DFT results

formula & symmetry & system & theory & remark & result \\
\hline
HfO$_{2}$ with the monoclinic P21/c structure, Ba acceptors on 6.25% of the cation sublattice, O-site vacancies (3.12%) providing charge compensation & - & 0% biaxial strain relative to the polar phase's (001) plane, lowest-energy orientation for this phase, one Hf$_{30}$Ba$_{2}$O$_{62}$ SQS cell & r2SCAN+rVV10 & not checked against measurements & relative energy with respect to the ferroelectric Pca2_1 film 29.8 meV per formula unit \\
Zn substituting for Al at the Σ3 (111)[1-10] symmetric tilt grain boundary in CsCl-type NiAl & - & 1.76 solute atoms per nm² & PBEsol & not checked against measurements; the solute's site lies off the boundary plane & segregation energy from the same sort of site in bulk NiAl (negative if bound) at the most stable site 0.01 eV \\
a Ge dangling bond (backed by two Ge and one O) with Sb in place of the Ge near the interface of Al2O3 on Ge(001) & - & 0.8 Å into the Ge from interface 1, the upper (001) face of Ge against Al2O3 & r2SCAN & one site in one model; shallow levels aren't counted & Fermi-level-independent charge state within the band gap of Ge 0.00 e \\
HfF$_{4}$(100) with a single HfF$_{4}$ unit added & - & reaction Hf* + 4 F* + 4 SiI4(g) → HfI4(g) + 4 SiFI3(g) at the added Hf atom (originally bonded to 6 F), lateral cell area of 1.52 nm² & r2SCAN+rVV10 & this method missed its lab check on which materials etch & overall reaction energy, normalised to the number of atoms removed 1.14 eV \\
oxygen vacancy near the a-La$_{2}$O$_{3}$/a-SiO$_{2}$ interface & - & site in the amorphous SiO$_{2}$ film, 6.0 Å off interface 1, CN = 2 (Si), electron chemical potential at the a-La$_{2}$O$_{3}$ VBM, with respect to O$_{2}$ molecules & HSE06 & one site in one model; not checked against measurements & formation energy of the defect with charge q = +2 5.00 eV; formation energy of the defect with charge q = +1 5.66 eV; formation energy of the defect with charge q = 0 5.60 eV; formation energy of the defect with charge q = -1 11.88 eV; formation energy of the defect with charge q = -2 16.20 eV \\
non-crystalline InGaZnO$_{4}$ formed by cooling at 3 kelvin per picosecond & - & O atom (bonded to 2 Ga and 1 Zn; 3.03 Å from the defect) at an O vacancy with one H 2.3 Å away (charge -1; as H on metal; the missing O was bonded to 2 In and 1 Ga; the metals nearest to the vacant site are Ga at 1.4 Å, In at 1.8 Å, In at 2.2 Å, Ga at 3.3 Å and Zn at 3.5 Å) & r2SCAN & not checked against measurements; a learned potential made the glass; metals trap two of the electrons, and in HSE06 such forms are almost never as stable as charge +1; without the cell's charged background, about 0.2 eV higher per unit of positive charge; with the core hole its sign may differ & initial-state ΔBE(O 1s) vs. the O mean in the defect-free film 0.22 eV; initial-state chemical shift of the O 1s XPS binding energy from the same atom's defect-free value 0.05 eV \\
non-crystalline In–Ga–Zn oxide with [In]:[Ga]:[Zn] = 4:1:1 & - & In atom (bonded to 6 O at 2.08 to 2.54 Å), defect-free, melt-quenched sample 7 & r2SCAN with semicore states & such values missed their lab check, which had only other elements; a learned potential made the glass & nuclear quadrupole interaction constant C_Q(¹¹⁵In) 231 MHz \\
TiN (titanium nitride) & Fm$\bar{3}$m, #225 & ordered alloy with aluminum at a site fraction x = 1/8 on the titanium sublattice, neutral Ti7AlN8 cell of symmetry Fm-3m, in tension along [100], other stresses relaxed & RPBE & not checked against measurements; earlier instabilities weren't tested; the pure host has one before its peak & theoretical tensile strength, taken at the first true-stress peak 27.6 GPa; engineering strain at the peak of the tensile stress–strain curve 15 %; Δσ$_{ideal}$/σ$_{ideal}$(pure host) -2.7 % \\
beta-silicon carbide & - & phosphorus–hydrogen complex ($\mathrm{P_{Si}}$–$\mathrm{H_{i}}$), 3C polytype, charge 0, C3v symmetry, local vibrational mode: the highest of 4 found about its light atoms, 2-fold degenerate & RPBE at r2SCAN's lattice & the defect has a further local mode, which wasn't calculated & harmonic wavenumber ν̃ 1427 cm⁻¹ \\
zinc-blende Si$_{0.5}$Ge$_{0.5}$ & - & cobalt interstitial defect ($\mathrm{Co_{i}}$), an ordered alloy, charge 0, spin 3/2, about Td symmetry, nucleus: Si with 4 Ge at 2.40 Å, 4.61 Å from the atom with the most spin, mean of 12 alike & r2SCAN on HSE06 geometries & the isotropic part lacks core polarization & isotropic HFCC of ²⁹Si -4.08 MHz; silicon-29 dipolar hyperfine coupling constant (A∥ − A$_{iso}$)/2 -0.62 MHz \\
amorphous Sc$_{2}$O$_{3}$ network & - & one triplet O2 molecule, most stable location in one simulation box, center-to-nearest-atom distance in undisturbed glass: 2.32 Å, shortest contact: O···Sc 2.38 Å & PBE0-D3(BJ) on r2SCAN+rVV10 geometries & not checked against measurements; a learned potential made the glass; the search can miss sites where the gas takes an electron or reacts; the gas is partly an ion, which semilocal DFT favours; some of the gas's spin passes to the glass & dissolution energy (referenced to the free gas, negative if favorable) 1.11 eV \\
oxygen interstitial defect in a-Ga-Zn-O, Ga/Zn = 1/2 & - & site stable as a peroxide at charge 0, O coordinated by Ga (1.94 Å) and Ga (1.94 Å), its partner O by Zn (2.05 Å) and Zn (2.06 Å) & HISS & a learned potential made the glass; not checked against measurements, and a related check on crystals missed; a single hole may be bound too weakly; one site in one model; a lower form exists; includes a lasting rearrangement of the glass & (−/2−) double acceptor level below the conduction band 2.20 eV; (−/2−) double acceptor level above the valence band 1.50 eV \\
pristine ruthenium (0001) substrate & - & N atom (bonded to C and Mo, and to Ru of the surface) of intact adsorbed Mo(NtBu)2(NMe2)2, surface concentration Γ = 0.63 nm⁻² & r2SCAN ΔSCF on r2SCAN+rVV10 geometries & not checked against measurements; partly dissociated, with a bond stretched by over 18% & core-level N 1s binding-energy shift (relative to N bonded to C and Mo in gaseous Mo(NtBu)2(NMe2)2, after adding the adsorbate-free surface's work function) -0.02 eV; initial-state part of the N 1s shift (relative to N bonded to C and Mo in gaseous Mo(NtBu)2(NMe2)2, after adding the adsorbate-free surface's work function) 2.34 eV; final-state (screening) part of the N 1s shift (relative to N bonded to C and Mo in gaseous Mo(NtBu)2(NMe2)2, after adding the adsorbate-free surface's work function) -2.36 eV \\
SiHCl$_{3}$ adsorbed on Si-terminated PtSi(011) (axes b < a < c) carrying 5.1 preadsorbed F per nm² & - & simulation cell of 1.58 nm² in the surface plane & RPBE//rev-vdW-DF2 & the same calculation in rev-vdW-DF2 missed its lab check on clean surfaces & energy of adsorption (negative = exothermic) 0.29 eV; change in adsorption energy relative to the clean surface (positive = weaker binding) 0.06 eV \\
non-crystalline In–Ga–Zn oxide with [In]:[Ga]:[Zn] = 3:2:1 & - & O atom (of a hydroxyl; neighbours Zn at 2.01 Å (which has 4 O), Ga at 2.03 Å (5 O), Zn at 2.12 Å (4 O); H at 0.992 Å; 0.99 Å from the defect) at interstitial H (charge +1; as a hydroxyl; nearest metals Ga at 2.4 Å, Zn at 2.4 Å, Zn at 2.6 Å, In at 2.6 Å and In at 2.7 Å) & LAK ΔSCF on r2SCAN geometries & a learned potential made the glass; without the cell's charged background, about 0.2 eV higher per unit of positive charge & oxygen 1s core-level binding energy minus its mean value in the film without defects 0.99 eV \\
pseudomorphic Al0.25Ga0.75N on GaN(0001) & - & N atom (bonded to 4 Ga at 1.94 to 1.96 Å; 3.2 Å from the defect's centre; 3.5 Å into the GaN from the interface at the N face (000-1) of GaN) at an N vacancy (charge 0; spin moment 1 μB; 3.6 Å into the GaN from the interface at the N face (000-1) of GaN) in a stack & PBEsol ΔSCF on HSE06 geometries & atoms' shifts narrowly missed their lab check; one small model of the interface; the alloy is an ordered stand-in; the mean of any spin-split line & change in the same atom's N 1s binding energy on introducing the defect -0.13 eV \\